Simulation summary

## yttrium scandium aluminum nitride (YSc2AlN4) (Cmmm), +2.4% equibiaxial strain in (010)
r²SCANh results
calculated VBM–CBM gap: 1.28 eV

## Sc6N3S2O (C2/m)
MACE-MPA-0 (machine-learned potential) results
aggregate shear-wave velocity VS: 4.878 km/s
ΘD (elastic): 679.8 K